{"formula": "WAl", "sg": "P4/nmm", "xc": "DFT-HSE06", "N(E) within ~0.4 eV of E_F [states/eV per atom]": 0.334}